First-principles data

When an O atom (bonded to 3 Ga; 3.39 Å from the defect) (the lower in coupling of 2 such) at an O vacancy (charge +2; the missing O was bonded to 2 Ga and 1 Zn; nearest metals Ga at 2.0 Å, Zn at 2.4 Å, Ga at 2.9 Å, Ga at 3.0 Å and Ga at 3.1 Å) in gallium zinc oxide (amorphous, 5 Ga per 1 Zn) is calculated with LAK on r2SCAN geometries (remark: such values missed their lab check; a learned potential made the glass; includes a lasting rearrangement of the glass), the ¹⁷O C_Q is 5.46 MHz. We ran r2SCAN ΔSCF on r2SCAN+rVV10 geometries on a surface W atom (bonded to H and 10 W, and to Si of the adsorbate; 0.1 Å above the adsorbate-free surface's top heavy atom; one of 6 alike) beside reacted trisilylamine (split into H8NSi3 (on W) and H (on W)) on pristine tungsten (110) substrate (0.88 nm⁻² coverage) (remark: its lab check passed, but had no case like this; other products may be lower) and found that its W 4f7/2 core-level binding energy (CLBE, Fermi-level reference, aligned to one measured peak) is 31.10 eV, its W 4f7/2 core-level shift with respect to the substrate line is -0.29 eV, its initial-state contribution to the substrate-referenced tungsten 4f7/2 binding-energy shift is -0.24 eV and its final-state (screening) contribution to the W 4f7/2 binding energy shift from the substrate line is -0.05 eV. We ran r2SCAN-D4//ωB97X-D3(BJ) on the gas-phase dissociation isoprene → CH3C(CH2)CHCH + H (parent molecule: 2-methyl-1,3-butadiene) (remark: not checked against measurements) and found that its D_0 is 4.50 eV. When CH3O(ads) → HCHO(ads) + H(ads) on C54-TiSi2(131) (Si/Ti termination, a < b < c) is calculated with RPBE//rev-vdW-DF2 (remark: not checked against measurements), the reaction energy E_rxn, non-interacting separate adsorbates is 0.71 eV.